DFT results

Compound; Space group; System; Method; Calculated band gap [eV]
ordered In0.25Ga0.25Al0.5P; P-42m; +0.8% axial strain in the [001] direction; LDA; 1.36